Simulation summary

monoclinic Zr₂ScLaP₄ in No. 10, superlattice period 1 + 1 | SG4 | volume 19.8 Å³/atom
MoRuSi in Pnma | HISS | volume 13.6 Å³/atom
tetragonal Cu₂MoTaTi₂ in No. 99, superlattice period 1 + 1 | EAM (force field) | volume 15.6 Å³/atom
tetragonal RbBrF in No. 139 | r2SCAN | volume 26.7 Å³/atom
trigonal PtPdTe₂ in No. 164, superlattice period 1 + 1 | r2SCAN | volume 21.9 Å³/atom
BaAg2Ga in R-3m | SevenNet-l3i5 (machine-learned potential) | volume 27.2 Å³/atom
monoclinic ordered Ba₀.₂₅Sr₀.₇₅InAs₀.₅P₀.₅ in No. 8, superlattice period 2 + 2 | r2SCAN | volume 31.0 Å³/atom
orthorhombic Ni₂RuFeV₂Hf₂ in No. 25, superlattice period 2 + 2 | PET-OMat-S (machine-learned potential) | volume 14.3 Å³/atom
tetragonal Rh₄ZrY₃ in No. 123 | PET-OMAD-S (machine-learned potential) | volume 18.8 Å³/atom
AuInGeSe4 in I-4 | SevenNet-l3i5 (machine-learned potential) | volume 27.3 Å³/atom
FeCo3Ga2 in Cmmm | PET-OMat-S (machine-learned potential) | volume 11.8 Å³/atom
orthorhombic MgCaEuPAs in No. 36 | MACE-MPA-0 (machine-learned potential) | volume 25.2 Å³/atom
tetragonal Cd₆YLa in No. 129, superlattice period 2 + 2 | PBEsol | volume 22.9 Å³/atom
monoclinic AuHgCuLa in No. 12, superlattice period 2 + 2 | PET-MAD-S 1.6 (machine-learned potential) | volume 22.4 Å³/atom
hexagonal Cu₂SnIn in No. 187, superlattice period 1 + 1 | HSE06 | volume 18.8 Å³/atom
hexagonal ordered V₂Al₀.₅In₀.₅C in No. 187, superlattice period 1 + 1 | PET-MAD-S 1.6 (machine-learned potential) | volume 12.6 Å³/atom
orthorhombic Mn₂TaB in No. 63 | HSE06 | volume 10.8 Å³/atom
TaNbNi3 in P4mm, 1 + 1 superlattice | PBEsol | volume 13.3 Å³/atom
orthorhombic Pt₃Rb₂Se₄ in No. 69 | optB88-vdW | volume 27.0 Å³/atom
cubic VAlO₄ in No. 227 | PET-MAD-S 1.6 (machine-learned potential) | volume 10.9 Å³/atom
hexagonal Pt₂CoMnFe₄ in No. 187, superlattice period 1 + 1 | PET-OMat-S (machine-learned potential) | volume 12.8 Å³/atom
tetragonal CoIrMo₂ in No. 123 | r2SCAN | volume 13.8 Å³/atom
tetragonal Pt₄Ce in No. 139 | optPBE-vdW | volume 19.1 Å³/atom
tetragonal ordered InSe₀.₅S₀.₅ in No. 129, superlattice period 2 + 2 | HSE06 | volume 23.8 Å³/atom